Compound, Case, Functional, Remark, Result
low-density amorphous InGaZnO4 (5.24 g/cm³), metal with a share of the trapped electrons at an O vacancy (charge 0), r2SCAN, "such values missed their lab check, which had only other elements; a learned potential made the glass; some sites include a lasting rearrangement of the glass", size of the quadrupole coupling C_Q of ¹¹⁵In (mean over 19 sites where that is In) 329 MHz; size of the quadrupole coupling C_Q of ¹¹⁵In (lowest of 19 sites where that is In) 183 MHz; size of the quadrupole coupling C_Q of ¹¹⁵In (highest of 19 sites where that is In) 515 MHz; scatter (1σ) of the size of the quadrupole coupling C_Q of ¹¹⁵In (over 19 sites where that is In) 82 MHz; size of the quadrupole coupling C_Q of ¹¹⁵In (mean over the 9 sites where it's bonded to 3 O) 360 MHz; size of the quadrupole coupling C_Q of ¹¹⁵In (mean over the 9 sites where it's bonded to 4 O) 278 MHz
a-InGaZnO (In:Ga:Zn = 1:2:1), metal atom (of those within 4 Å) whose 1s level changes most at an O vacancy (charge +2), LAK on r2SCAN geometries, "such values missed their lab check, which had only other elements; a learned potential made the glass; some sites include a lasting rearrangement of the glass", size of the quadrupole coupling C_Q of ¹¹⁵In (mean over 4 sites where that is In) 221 MHz; size of the quadrupole coupling C_Q of ¹¹⁵In (lowest of 4 sites where that is In) 154 MHz; size of the quadrupole coupling C_Q of ¹¹⁵In (highest of 4 sites where that is In) 308 MHz; scatter (1σ) of the size of the quadrupole coupling C_Q of ¹¹⁵In (over 4 sites where that is In) 66 MHz